{"compound": "Mg3InO4", "space_group": "Pm-3m", "method": "r2SCAN", "bulk modulus [GPa]": 150}
{"compound": "ThPt15In2Sn2", "space_group": "P2/m", "method": "r2SCAN", "bulk modulus [GPa]": 211}
{"compound": "Li3La2BiTe2O12", "space_group": "I4_122", "method": "r2SCAN", "bulk modulus [GPa]": 114}
{"compound": "CaHf3C2N2", "space_group": "P63/mmc", "method": "r2SCAN", "bulk modulus [GPa]": 207}
{"compound": "Zn8Si18O41(BO3)2", "space_group": "C2", "method": "r2SCAN", "bulk modulus [GPa]": 41}
{"compound": "Ca3Cr2O8", "space_group": "C2/c", "method": "PBEsol", "bulk modulus [GPa]": 95}
{"compound": "ThSn2O6", "space_group": "Pca2_1", "method": "r2SCAN", "bulk modulus [GPa]": 187}
{"compound": "Mg2Zn3Ti5O15", "space_group": "R-3", "method": "r2SCAN+U", "bulk modulus [GPa]": 188}
{"compound": "Nb2SiTe4", "space_group": "P2_1/c", "method": "r2SCAN+rVV10", "bulk modulus [GPa]": 41}
{"compound": "MgSb2I2", "space_group": "P-3m1", "method": "r2SCAN+rVV10", "bulk modulus [GPa]": 19}
{"compound": "Y4Mg3In14Sn3N24", "space_group": "Cm", "method": "r2SCAN", "bulk modulus [GPa]": 138}
{"compound": "Li2Fe4B5", "space_group": "Fmmm", "method": "PBEsol", "bulk modulus [GPa]": 187}
{"compound": "GeAsSe", "space_group": "Pnna", "method": "r2SCAN+D4", "bulk modulus [GPa]": 26}
{"compound": "Co3Be4B2", "space_group": "P-62m", "method": "r2SCAN", "bulk modulus [GPa]": 232}
{"compound": "BeSnSb2", "space_group": "P-4m2", "method": "r2SCAN+rVV10", "bulk modulus [GPa]": 54}
{"compound": "Na2In2Bi2Sb5As", "space_group": "P2_1/m", "method": "r2SCAN", "bulk modulus [GPa]": 23}